Calculated properties

CuIrRb$_3$CsC$_4$ (space group P3m1, no. 156); DFT-PBE (remark: doubtful: it includes the strain energy of another functional's geometry); ΔH$_{mix}$ relative to Rb$_4$IrCuC$_4$ (P$\bar{3}$m1) and Cs$_4$IrCuC$_4$ (P$\bar{3}$m1): 3.471 meV atom⁻¹
Cs2Rb2IrCuC4 (space group P3m1); DFT (r2SCAN) (remark: doubtful: it includes the strain energy of another functional's geometry); ΔH$_{mix}$ relative to Rb$_4$IrCuC$_4$ (P$\bar{3}$m1) and Cs$_4$IrCuC$_4$ (P$\bar{3}$m1): 6.166 meV atom⁻¹